Computed values

tetragonal NiIrSn₄ (P4/mmm, tetragonal), Sn-119 Moessbauer spectrometry
functional: DFT (r2SCAN)
isomer shift at Sn nuclei (CaSnO₃ or SnO₂ standard): 1.79 mm/s
Mössbauer quadrupole splitting of tin: -0.34 mm/s
main component Vzz of the EFG tensor at Sn: 3.56 ×10²¹ V/m²
Sn-site field-gradient asymmetry parameter: 0.96

tetragonal Ta₂MoPd (P4/mmm, tetragonal)
functional: DFT (r2SCAN)
average volume of tantalum atoms by Bader partitioning: 15.1 Å^3
average volume of molybdenum atoms by Bader partitioning: 17.1 Å^3
average volume of palladium atoms by Bader partitioning: 19.0 Å^3

cubic Sm₂Tc₂O₇ (Fd3̄m, cubic)
functional: DFT (r2SCAN)
largest local spin moment inside an atomic sphere, neglecting 4f moments: 1.70 μ_B
altermagnetic stabilisation energy, min E_other − min EAM: -6.5 meV per magnetic atom

YPd14Sb (P4/mmm)
functional: DFT (r2SCAN)
electron occupation of the 4d subshell per yttrium atom: 2.0
occupied Y 4d band centre relative to EF: -3.10 eV
electron occupation of the 4d subshell per palladium atom: 9.3
occupied Pd 4d band centre relative to EF: -2.50 eV
electron occupation of the 5s subshell per antimony atom: 1.5
occupied Sb 5s band centre relative to EF: -10.28 eV